Simulation summary

H2O on amorphous Si3N4 (4.3 NH2 and 4.3 NH per nm²), non-dissociative adsorption, θ = 0.86 nm⁻² by r²SCAN+rVV10 (remark: not checked against measurements; one small patch, and a learned potential made the glass; the surface is metastable, as it has a lower form) => E_ad (negative values indicate attraction to the surface) -0.75 eV
gallium-doped tetragonal ZrO2 (space group P42/nmc) with Ga on 6.25% of its cation sites and compensating vacancies on 1.56% of its O sites, on a (111) polar-phase template at -3% epitaxial strain, in its own energetically favored orientation, one Zr30Ga2O63 quasirandom configuration by r²SCAN+rVV10 (remark: this method missed its lab check; the tetragonal cell is distorted, and is tetragonal only on average) => mean static dielectric constant at fixed strain 32.0, static permittivity normal to the film at fixed strain, with its fourfold axis at about 55° to the film's normal 37.7, minimum principal static dielectric constant (clamped, constant strain) 18.5, middle principal static relative permittivity at fixed strain 32.1, largest eigenvalue of the static dielectric tensor at fixed strain 45.4
clean (010)-oriented NiSi surface (Pnma convention, b shorter than a and c), surface Si atom (bonded to 4 Ni and Si, and to Cl of the adsorbate; 0.1 Å above the adsorbate-free surface's top heavy atom) beside reacted GaCl3 (split into Cl2Ga (on Ni and Si) and Cl (on Si)), surface coverage 0.89 nm⁻² by RPBE ΔSCF on r²SCAN+rVV10 geometries (remark: its lab check passed, but had no case like this; the thin slab distorts; the surface is metastable, as it has a lower form; other products may be lower) => binding energy E_b of the silicon 2p3/2 level with respect to the Fermi energy after calibration to one experimental line 99.84 eV, ΔE_B(Si 2p3/2) relative to the substrate line 0.16 eV
the reaction CH2CO* → CHCO* + H* on Mo(110) by r²SCAN+rVV10//rev-vdW-DF2 (remark: not checked against measurements) => ΔE of reaction with adsorbates at infinite separation -0.65 eV
interstitial H near the interface of orthorhombic Hf0.5Zr0.5O2(100) on amorphous SiO2, 2.7 Å into the amorphous SiO2 from interface 2, bonded to 1 O at charge +1, bonded to 1 Si + 1 Zr at charge -1 by r2SCAN (remark: one site in one model; shallow levels aren't counted; its depth differs with its charge) => stable charge state with the Fermi level at the VBM of orthorhombic Hf0.5Zr0.5O2 1 e, most stable charge state for E_F at the conduction band minimum of orthorhombic Hf0.5Zr0.5O2 -1 e
4H-SiC (P63mc), F on C's site next to N on C's site, 4H polytype, charge 0, C1 symmetry, atom: the defect's F, with 2 Si as neighbours by r2SCAN => largest eigenvalue of the on-site force-constant matrix (all other atoms held fixed) 27.1 eV/Å², middle eigenvalue of the on-site force-constant matrix with all other atoms held fixed 10.4 eV/Å², minimum principal value of the onsite force-constant tensor Φ_ii (all other atoms clamped) 4.63 eV/Å²
cluster of 5 Ir atoms on the bare MgO(100) surface, lowest-energy non-flat-lying structure by r²SCAN+rVV10 => shortest Ir-Ir internuclear distance in the cluster 2.42 Å, min. distance to a surface oxygen atom 2.21 Å, cluster charge by Bader (QTAIM) partitioning -0.75 e, net spin magnetization of the cluster by Hirshfeld partitioning 4.4 μB, cluster–support adhesion energy, E_adh (gas-phase cluster fixed in the adsorbed geometry as reference, positive for binding) 5.10 eV
solid PdCl2 (Pnnm), etch reaction PdCl2(s) + 2 NH3(g) → PdCl2(NH3)2(g) by rev-vdW-DF2//r²SCAN+rVV10 (remark: only r2SCAN+rVV10 has a lab check's verdict) => overall ΔE per removed atom -0.85 eV
gas-phase reaction V(OiPr)4 + NH3 → V(NH2)(OiPr)3 + iPrOH by PBE0-D3(BJ) => imaginary frequency of the transition state (absolute value) 969 cm⁻¹, N-H distance of the breaking bond at the TS 1.296 Å, V-O distance of the breaking bond at the TS 2.150 Å, forming O-H bond length in the transition state 1.170 Å, forming V-N bond length in the transition state 2.063 Å
amorphous phase of InGaZnO4 (270 K/ps quench), In atom (bonded to 6 O; 3.42 Å from the defect) at interstitial H (charge -1; as H on metal; nearest metals Zn at 1.7 Å, In at 1.8 Å, Zn at 2.9 Å, Ga at 3.2 Å and In at 3.4 Å) by HSE06 on r²SCAN geometries (remark: such values missed their lab check, which had only other elements; a learned potential made the glass; usually not the lowest form at this charge; includes a lasting rearrangement of the glass) => C_Q(¹¹⁵In) -193 MHz
gas-phase reaction Se(NMe2)2 + NH3 → Se(NH2)(NMe2) + HNMe2 by ωB97M(2)//ωB97M-V (remark: not checked against measurements; the barrier from the reactants' complex may be much higher) => enthalpy of activation, ΔH‡, at T = 298 K for a single step, with separated reactants as the zero of enthalpy 138.4 kJ mol⁻¹
freestanding (101)-oriented monoclinic HfO2 (P21/c) thin film with a thickness of 7 cation layers, adsorbate-free by PBEsol on r²SCAN+rVV10 geometries (remark: not checked against measurements) => surface energy σ (mean of both faces) 1.76 J m-2, relative energy with the bulk monoclinic (P21/c) phase set to zero 640.8 meV per cation, abs(E_vac(top face) − E_vac(bottom face)) 0.00 eV
non-crystalline SiO2 with 4.1 surface OH groups per square nanometer, reaction SiMe(NMe2)3 → SiC7H21N3(H)* (in which the surface's O-H bond parts, with what it took from the surface in brackets; SiMe(NMe2)3 = tris(dimethylamino)(methyl)silane), 1.45 nm² surface unit cell by HSE06-D3(BJ)//r²SCAN+rVV10 (remark: r2SCAN+rVV10 missed its lab check on barriers; one patch of a glass that a learned potential made; the reference surface relaxed to a lower form; the slab has a lower form) => E_TS − E(separated reactants) -1.02 eV
gas-phase reaction [Sn(OMe)4]2 → 2 Sn(OMe)4 by ωB97M-V//PBE0-D3(BJ) (remark: not checked against measurements) => heat of dissociation at 298 K 152.9 kJ mol⁻¹, reaction Gibbs energy, Δ_rG, at T = 298 K and p = 1 bar 87 kJ mol⁻¹, reaction Gibbs energy, Δ_rG, at T = 500 K and p = 1 bar 44 kJ mol⁻¹, reaction Gibbs energy, Δ_rG, at T = 700 K and p = 1 bar 2 kJ mol⁻¹
gas-phase abstraction Pt(MeCp)(CH3)3 + NH2 → Pt(MeCp)(CH2)(CH3)2 + NH3 by ωB97M-V//ωB97X-D3(BJ) (remark: this method missed its lab check on activation energies) => activation enthalpy at 298 K relative to the separated reactants on the doublet surface 19.7 kJ mol⁻¹
amorphous In-Zn-O with In:Zn = 1:2, O atom (bonded to 2 In and 2 Zn; 2.43 Å from the defect) at an O vacancy (charge +2; the missing O was bonded to 3 In and 2 Zn; nearest metals Zn at 2.2 Å, In at 2.4 Å, In at 2.4 Å, Zn at 2.4 Å and In at 2.6 Å) by HSE06 on r²SCAN geometries (remark: such values missed their lab check; a learned potential made the glass) => ¹⁷O QCC (C_Q) -1.75 MHz
the gas-phase dissociative ionization e⁻ + CF2BrCF2Br → CF2BrCFBr + F⁺ + 2 e⁻, parent molecule: 1,2-dibromotetrafluoroethane by B2GP-PLYP-D3(BJ)//ωB97X-D3(BJ) (remark: this method's mean absolute error is over its lab check's limit) => thermodynamic threshold (T = 0 K) 22.14 eV
cubic ruthenium metal (#225), Ni_Ru at the (111) CTB by r2SCAN (remark: not checked against measurements) => E_seg at the site nearest the fault plane, negative for binding 0.080 eV, segregation energy at the lowest-energy site near the fault (negative = bound) -0.061 eV
cassiterite (stannic oxide), Zr_Sn defect, neutral, defect concentration 1 × 10²⁰ cm⁻³ by HSE06 (partly with r²SCAN force constants) + T-matrix and Boltzmann transport (remark: the same calculation in r2SCAN missed its lab check) => mean inverse phonon lifetime at 1.5 THz from defect-induced force-constant changes alone 0.20 ns⁻¹, mean inverse phonon lifetime at 2 THz from defect-induced force-constant changes alone 1.4 ns⁻¹, mean inverse phonon lifetime at 3 THz from defect-induced force-constant changes alone 45 ns⁻¹, mean inverse phonon lifetime at 4 THz from defect-induced force-constant changes alone 24 ns⁻¹, mean inverse phonon lifetime at 6 THz from defect-induced force-constant changes alone 10 ns⁻¹, mean inverse phonon lifetime at 8 THz from defect-induced force-constant changes alone 19 ns⁻¹
amorphous In-Ga-Zn-O (In:Ga:Zn = 3:1:1), In atom (bonded to 6 O at 2.06 to 2.31 Å), quenched sample no. 2, free of defects by r2SCAN (remark: such values missed their lab check, which had only other elements; a learned potential made the glass) => C_Q(¹¹⁵In) 83 MHz, asymmetry parameter η of the electric field gradient tensor 0.63
zinc-blende GaAs (F-43m), F migration by the interstitial mechanism, path: the lowest for long-range travel, charge -1 by r2SCAN => diffusion barrier 1.05 eV
TaN (P-6m2), Cu on N's site, rich limits set by the pure elements or spontaneous vacancies, ignoring other compounds by r2SCAN (remark: not checked against measurements; may not be converged with the cell's size) => solution energy of Cu under Ta-rich conditions, relative to bulk Cu 6.39 eV, solution energy of Cu under N-rich conditions, relative to bulk Cu 9.05 eV
SiHI3 adsorbed on Si-terminated tetragonal WSi2(112) by r²SCAN+rVV10//rev-vdW-DF2 (remark: the same calculation in rev-vdW-DF2 missed its lab check; a pose with a barely broken bond is lower; some starts fell apart, so it may be short-lived) => adsorption energy, with more negative values meaning stronger binding -0.73 eV, formation energy w.r.t. HI(g) + SiH4(g) + H2(g) -2.83 eV
HfCl4 adsorbed on F-terminated Si(100)-(2×1) with one F per dimer atom, non-dissociative adsorption, θ = 0.85 nm⁻² by r²SCAN+rVV10 (remark: at best metastable, as a reacted form is lower in r2SCAN+rVV10) => adsorbate charge state from Bader charge analysis (net charge, electron gain negative) 0.06 e, ΔE_vac on adsorption 0.06 eV